Within HSE06 + transition-state theory with r²SCAN prefactors, vacant O site in amorphous InGaZnO4 (168-atom sample no. 7) (remark: a learned potential made the glass; not checked against measurements; corrected for the glass's own relaxation) is found to have a log₁₀(D / cm² s⁻¹) at 100 °C for E_F = E_CBM, including trapping at q = 0 of -20.5, a log₁₀(D / cm² s⁻¹) at 200 °C for E_F = E_CBM, including trapping at q = 0 of -16.3, a log₁₀(D / cm² s⁻¹) at 300 °C for E_F = E_CBM, including trapping at q = 0 of -13.5 and a log₁₀(D / cm² s⁻¹) at 400 °C for E_F = E_CBM, including trapping at q = 0 of -11.6.